First-principles data

We ran transition-state theory on rev-vdW-DF2//r2SCAN+rVV10 (no better than guessing on published processes) on the initial uptake of MoCl5 after the inhibitor methanesulfonic acid (100 Pa; a layer with a one-molecule gap in each cell wherever it stays) on bare Mo(110) vs. amorphous Si₃N₄, NH₂ and NH densities 4.3 and 4.3 nm⁻² (at 10 Pa precursor) (remark: this method missed its lab check on sticking probabilities; first steps on ideal surfaces, not a film's selectivity; one patch of a glass that a learned potential made; the slab has a lower form; this approach missed its lab check on selectivity; uptake on Mo(110) is rough; uptake on Si3N4 is rough) and found that its log10 of the uptake rate on Mo(110) over that on Si3N4 (250 °C) is 6.5 and its log10 of the uptake rate on Mo(110) over that on Si3N4 (400 °C) is 5.6.